Crystal; Space group; Case; Method; Remark; Defect formation enthalpy ΔHf [eV]
La2PtAuZn4; Amm2; neutral La vacancy (next to 3 Au and 10 Zn), 32-atom cell, from the pure elements; PET-MAD-S 1.6 (machine-learned potential); -; 2.54
In5GaN5Sb; P3m1, No. 156; neutral N vacancy (site 4 of 5), 36-atom cell, from the pure elements; GGA-PBEsol; -; 1.55
TiSiNbGe3; C2, No. 5; neutral Ge vacancy (next to 3 Ge, 3 Nb, 2 Si and 2 Ti), 36-atom cell, from the pure elements; r²SCAN; -; 1.53
CoCuAl4; P3m1, No. 156; neutral Al vacancy (next to 12 Al), 24-atom cell, from the pure elements; GGA-PBEsol; -; 0.79
CaCu6As2; P4/mmm, No. 123; neutral As-on-Cu antisite (12-fold site), 36-atom cell, from the pure elements; MACE-MPA-0 (machine-learned potential); -; -0.04
Mg6AuBi2; P-62m, No. 189; neutral Mg-on-Bi antisite, 27-atom cell, from the pure elements; GGA-PBEsol; -; 1.46
ordered In0.5Al0.5Sb; P-4m2, No. 115; neutral In vacancy, 32-atom cell, from the pure elements; r²SCAN; doubtful; 2.65
Sn2SSe; R3m; neutral S vacancy, 28-atom cell, from the pure elements; rVV10; doubtful: it relaxed to a cell whose proportions differ from the given one's by over 8%; 2.35
Ti3Hf2C2N3; R-3m, No. 166; neutral interstitial H atom, 40-atom cell, from the pure elements; MACE-MPA-0 (machine-learned potential); -; 1.09
MnPd6In; P4/mmm; neutral Mn vacancy, 32-atom cell, from the pure elements; SevenNet-0 (machine-learned potential); -; 1.87
In6P2As3Sb; C2, No. 5; neutral As vacancy (site 2 of 3), 36-atom cell, from the pure elements; HSE; doubtful: it includes the strain energy of another functional's geometry; 2.98
BaPd3Ga4; P4/mmm, No. 123; neutral Ga vacancy, 32-atom cell, from the pure elements; GGA-PBEsol; -; 1.55
Nb14MoRh; P4/mmm; neutral Nb vacancy (site 1 of 5), 32-atom cell, from the pure elements; GGA-PBEsol; -; 3.19
CaMg2Cu2; I4/mmm; neutral Ca-on-Mg antisite, 25-atom cell, from the pure elements; OFR2; doubtful: it includes the strain energy of another functional's geometry; 0.38
In4Al2N5As; Cm, No. 8; neutral Al vacancy (4-fold site), 36-atom cell, from the pure elements; MS1; doubtful: it includes the strain energy of another functional's geometry; 6.47
TiAlN2; I-42d, No. 122; neutral Al vacancy, 32-atom cell, from the pure elements; HSE; doubtful: it includes the strain energy of another functional's geometry; 1.51